formula  symmetry  case  theory  result
BaFe2Al9  No. 191  -  optB88-vdW  D(E) averaged from about 0.4 eV below to about 0.4 eV above EF 0.587 states/eV per atom
CoNi2Au3Sn6  No. 12  Pd dopant on a Ni site (Pd_Ni), 25% Pd doping  v2-sregTM  D(E) averaged from about 0.4 eV below to about 0.4 eV above EF 0.487 states/eV per atom
Ir2CoNiAl4  No. 123  Au dopant on a Ni site (Au_Ni), 1 of 4 replaced  HSEsol  D(E) averaged from about 0.4 eV below to about 0.4 eV above EF 0.206 states/eV per atom; spin polarisation in the vicinity of the Fermi level 32.17 %; total spin moment ms of the cell 4.303 Bohr magnetons; maximum atom-resolved spin moment 1.426 Bohr magnetons
Sr5Al5Sn  No. 187  neutral Al monovacancy (V_Al) (6-fold site), 44 atoms/cell  SCAN+rVV10  D(E) averaged from about 0.4 eV below to about 0.4 eV above EF 0.338 states/eV per atom
Nb3Si2  No. 127  -  HSE06  D(E) averaged from about 0.4 eV below to about 0.4 eV above EF 0.441 states/eV per atom
Cu3PSe4  No. 215  -  PBEsol  D(E) averaged from about 0.4 eV below to about 0.4 eV above EF 0.390 states/eV per atom
MAX-phase V2GaC  -  Ta dopant on a vanadium site (Ta_V), 6.25% Ta doping  r2SCAN  D(E) averaged from about 0.4 eV below to about 0.4 eV above EF 0.553 states/eV per atom
Pt2In3  P-3m1  Pb substituting for In (6-fold site), 1 in 18  r²SCAN-L  D(E) averaged from about 0.4 eV below to about 0.4 eV above EF 0.277 states/eV per atom